Q: What does r2SCAN with a full core hole give for the mean spectrum of 32 random O atoms in amorphous InGaZnO4 of low density (5.24 g/cm³) (defect-free, 1 eV broadening, energy scale calibrated to ZnO's measured peak) (remark: such values missed their lab check; a learned potential made the glass)?
A: The leading-edge position of the O K-edge XAS at σ_abs = 0.25 Mb is 531.98 eV, the O K-edge XAS centroid (528–548 eV) is 538.52 eV and the photon energy hν of the single maximum in the O K-edge photoabsorption cross-section is 534.4 eV.

Task: estimate the ωB97M-V//r2SCAN+rVV10 result for the reaction Ru(tmm)(CO)3 → Ru(tmm)(CO)2* + CO (Ru(tmm)(CO)3 = tricarbonyl(trimethylenemethane)ruthenium) at a full inhibitor layer of butylphosphonic acid (bound by BuPO3H2 + OH* → PC4H10O3* + H2O; 0.7 per nm²) on methylated amorphous SiO₂ as a model for SiOCH, with 2.8 Si–CH₃ nm⁻² and 1.4 OH nm⁻² (1.45 nm² surface unit cell) (remark: not checked against measurements; one patch of a glass that a learned potential made; the slab may have a lower form).
Answer: E_TS relative to the separated reactants 0.99 eV, activation energy from the adsorbed state 1.64 eV, TS energy on the inhibited surface relative to that on the uninhibited surface, each at its best site -0.12 eV, reaction energy to the adsorbed products, relative to the separated reactants 0.84 eV and reaction energy from the separated reactants to the separated products 1.04 eV

Task: estimate the HSE06-D3(BJ)//r2SCAN+rVV10 result for the ligand transfer F* + SiCl4 → Cl* + SiFCl3, which hands Cl to a top Hf atom (originally bonded to 5 F and 3 O; already with 2 Cl in place of as many F; already 2.8 Å from its original site) on fluorinated monoclinic HfO₂(1̄11) surface at a F coverage of 18.3 nm⁻² (surface unit cell of 1.31 nm²) (remark: not checked against measurements; other bonds change too; the starting surface has a lower form; the surface is metastable, as it has a lower form).
Answer: reaction energy from the separated reactants to the separated products -0.06 eV and energy of the desorbed gaseous product relative to its adsorbed state 0.95 eV